DFT results

Task: estimate the harmonic transition-state theory on RPBE//rev-vdW-DF2 result for the surface reaction MoO2I2* + Si* ⟶ MoO2I* + SiI* on the Mo(110) slab.
Answer: log10 of the forward rate constant in s⁻¹ at 200 °C, per site at unit coverages 0.5, log10 of the forward rate constant in s⁻¹ at 300 °C, per site at unit coverages 2.7 and log10 of the forward rate constant in s⁻¹ at 400 °C, per site at unit coverages 4.3

Q: What does harmonic transition-state theory on optB88-vdW//rev-vdW-DF2 give for the surface reaction CH3C(O)2CHC(CH2)O_ads → CH3C(O)2CHC(CH)O_ads + H_ads on single-crystal Ru(10-11) (remark: the same calculation in rev-vdW-DF2 missed its lab check on barriers)?
A: The log10 of the rate constant of the forward reaction in s⁻¹ at 200 °C is 4.4, the log10 of the rate constant of the forward reaction in s⁻¹ at 300 °C is 6.0, the log10 of the rate constant of the forward reaction in s⁻¹ at 400 °C is 7.1 and the base-10 logarithm of the per-site reverse rate constant in s⁻¹ at 300 °C and unit coverages is 6.7.